First-principles data

CaZnAsI (R-3m), +3.6% shear strain between [1-100] and [0001]
functional: DFT-LDA
electron effective mass: 0.14 m₀

Hg3Be5S7Se (#156)
functional: BEEF-vdW
electron effective mass: 0.24 m₀

Pb4SnS4Te (#107), +1% uniaxial strain along [100]
functional: r²SCAN
electron effective mass: 0.22 m₀

C8H8N2O2 (#15), at 4.5 GPa
functional: rVV10
electron effective mass: 1.43 m₀

ScAsS4 (#82)
functional: r²SCAN
electron effective mass: 1.02 m₀

Li2HgGeS2Se2 (#42), -2% biaxial strain in the (001) plane
functional: WC
electron effective mass: 0.17 m₀

C6H2Br2N2O (#19)
functional: r2SCAN+rVV10
electron effective mass: 4.19 m₀

M'-YTaO4 (#13), +2.4% shear strain between [010] and [001]
functional: r²SCAN
electron effective mass: 1.72 m₀

InGe3O6H3 (R3m)
functional: vdW-DF-cx
electron effective mass: 1.50 m₀

RbAsS3 (#71)
functional: GGA-PBEsol
electron effective mass: 0.71 m₀

RbGeBiI6 (#149)
functional: GGA-PBEsol
electron effective mass: 0.51 m₀

BaMgAg2As2O8 (#147), on the lattice of BaMgAg2V2O8
functional: LAK
electron effective mass: 0.36 m₀

C3H9ClSi (#11), +2% biaxial strain in the (100) plane
functional: r2SCAN+D3(BJ)
electron effective mass: 0.54 m₀

C6H16O14 (#2), at 0.5 GPa
functional: rVV10
electron effective mass: 0.67 m₀

RbIBr2 (#166), +1.2% uniaxial strain along [0001]
functional: GGA-PBEsol
electron effective mass: 0.77 m₀

HfZr3O8 (P1), +1.5% biaxial strain in the (001) plane, other dimensions held
functional: r2SCAN+rVV10
remark: doubtful
electron effective mass: 1.94 m₀

Cs2BaF4 (#139)
functional: r2SCAN+D4
electron effective mass: 0.50 m₀

LiVSe2 (#160), +1.5% biaxial strain in the (0001) plane, other dimensions held
functional: r²SCAN
electron effective mass: 0.99 m₀

KAuH2S2 (#6)
functional: r²SCAN
electron effective mass: 0.26 m₀

layered LiCrO2 (#166)
functional: GGA-PBEsol
remark: not the ground state
electron effective mass: 1.15 m₀

MgZnS2 (#26), -1.2% uniaxial strain along [010]
functional: GGA-PBEsol
electron effective mass: 0.22 m₀

CdZn3O4 (#166)
functional: GGA-PBEsol
remark: doubtful: the gap is so narrow that the bands may be inverted
electron effective mass: 0.15 m₀

KTaN2 (Fd-3m)
functional: DFT-LDA
electron effective mass: 0.45 m₀

Al2Te3 (I41md)
functional: WC
electron effective mass: 0.39 m₀

Al2BiSbO8 (#71)
functional: r²SCAN
electron effective mass: 0.24 m₀

Hf3SnO8 (#65)
functional: HSE
electron effective mass: 0.64 m₀

HfSSe (#12), at 1.5 GPa
functional: r2SCAN+D3(BJ)
electron effective mass: 0.54 m₀

La2TaNbO8 (P2), +1.5% shear strain between [100] and [010]
functional: HSE
remark: doubtful
electron effective mass: 2.56 m₀

NaLiZnS2 (#156), on the lattice of NaLiZnSe2
functional: HSE
electron effective mass: 0.23 m₀

C4H8N10O8 (P-1)
functional: r2SCAN+D3(BJ)
remark: doubtful
electron effective mass: 4.38 m₀

ScHf2NbO8 (#119)
functional: LMBJ
electron effective mass: 1.48 m₀

CdZn4O5 (#139)
functional: r²SCAN
electron effective mass: 0.19 m₀